Computed values

cesium barium neptunium oxide CsBaNpO4 [I4mm, no. 107] | r2SCAN+U | nearest-neighbour bond length d(Np–O) 2.00 angstrom | nearest-neighbour bond length d(Ba–O) 2.81 angstrom | nearest-neighbour bond length d(Cs–O) 2.81 angstrom
radium plutonium chloride RaPuCl6 [R-3, no. 148] | r2SCAN+rVV10 | mean atomic volume 32.5 Å^3/atom
calcium palladium antimonide Ca4Pd3Sb8 [P-4m2, no. 115] | r2SCAN+rVV10 | Ca 3d partial density of states at the Fermi level per eV per Ca atom 0.35 | Pd 4d partial density of states at the Fermi level per eV per Pd atom 0.32 | Sb 5s partial density of states at the Fermi level per eV per Sb atom 0.027 | Sb 5p partial density of states at the Fermi level per eV per Sb atom 0.58
SrIrCu2 [R-3m] | r2SCAN | unsigned quadrupole coupling constant (QCC) of Cu 19.9 MHz | highest pure quadrupole resonance frequency of copper 9.95 MHz
potassium neptunium plutonium sulfide K3NpPu3S8 [R-3m, no. 166] | HSE06 | calculated minimum direct band gap 2.05 eV
intermetallic Sc2HfIr3 [Cmmm, no. 65] | r2SCAN | R at λ = 450 nm 40 % | R at λ = 550 nm 44 % | R at λ = 633 nm 58 % | R at λ = 650 nm 60 %
Mg2PtZn6 [P-3m1] | r2SCAN | Pt 5d electron count per atom (filled states) 9.4 | barycentre of the filled part of the Pt 5d band referenced to the Fermi energy -3.68 eV | Zn 3d electron count per atom (filled states) 10 | barycentre of the filled part of the Zn 3d band referenced to the Fermi energy -7.71 eV
Li6I5Br [C2/m, no. 12] | r2SCAN+rVV10 shifted to the HSE06 gap | long-wavelength limit of the optical refractive index n_∞ 1.99 | ion-clamped dielectric constant 3.97 | index of refraction at 589 nm 2.05 | birefringence in the long-wavelength limit 0.001 | double refraction for 589 nm light 0.001 | Abbe's number 26
ordered K0.5Li0.5CeSe2 [Cmcm, no. 63] | r2SCAN+rVV10 | hole mass along the a-axis 33 m0
6H-ZnSe [P63mc] | r2SCAN | C11 108 GPa | C12 49.0 GPa | C13 37.3 GPa | C33 122 GPa | C44 25.6 GPa
Ca8PdAg2 [C2/m] | r2SCAN | real part of the dielectric function at 633 nm -8.4 | imaginary relative permittivity (2nk) at 633 nm 6.9
apatite-type Ba5(PO4)3Br | r2SCAN | hole effective mass in the ab plane 14 m0 | hole effective mass along c 4.8 m0
TiBrCl3 [Pmn2_1, no. 31] | r2SCAN+rVV10 | electron DOS mass m_de 18 m0 | effective density of states in the conduction band at 300 K 1.9e+21 cm^-3 | energy separation to the next conduction band 0.00 eV | m_h 2.3 m0 | m_h* (DOS) 2.3 m0 | effective density of states in the valence band at 300 K 8.9e+19 cm^-3
UPCl10 [P-1, no. 2] | r2SCAN+rVV10 | centre of gravity of the occupied Cl 3p states with respect to the top of the valence band -2.99 eV
intermetallic UAu2Al2 [P4/nmm, no. 129] | r2SCAN | Al 3p electron count per atom (filled states) 2.3 | barycentre of the filled part of the Al 3p band referenced to the Fermi energy -3.23 eV
barium cadmium nickel fluoride BaCdNiF6 [P-31c, no. 163] | r2SCAN+U | mean atomic volume 16.6 Å^3/atom